r2SCAN+rVV10 run on α-cristobalite SiO2(101) with 4.9 single silanols per nm², band of the O-H stretch of hydrogen-bonded OH bonded to Si (one mode per cell) at the reacting site before the step Hf-O-H* + SiMe3(NMe2) → Hf-O-SiMe3* + HNMe2 (earlier: HfCl4 binds at O-H and loses Cl as HCl, then H2O replaces the grafted group's Cl with OH, releasing HCl (three times)), 1.6 nm² cell finished: mean length of the bonds involved in the stretch = 0.984 angstrom, Cartesian interatomic force constant along the bond = 39.0 eV/Å², hydrogen-to-oxygen distance in the hydrogen bond = 1.77 angstrom